tetragonal Rb₂MnGeS₄ (space group I4̄2m) (fixed Rb₂MnSnS₄ cell) was studied in PBEsol, where its frequency of the highest optical mode at Γ in the computed cell equals 374.8 cm-1 and its highest spin moment of any atom equals 4.220 Bohr magnetons.

Within PBEsol, monoclinic ordered Sn₀.₂Si₀.₈ (space group C2/m) is found to have a frequency of the highest optical mode at Γ in the computed cell of 486.7 cm-1.